First-principles data

Fe3Co5Pd2 [P3m1], Cu incorporated on the Fe sublattice (site 2 of 3), doped with 11.1% copper
functional: PBEsol
N(E) within ~0.4 eV of EF: 1.156 states/eV per atom
degree of spin polarisation around EF: -48.96 %
cell spin magnetic moment: 47.02 μB
largest atomic spin magnetic moment: 2.724 μB

BaMgZnGa2 [I-4m2]
functional: r2SCAN+D3(BJ)
N(E) within ~0.4 eV of EF: 0.448 states/eV per atom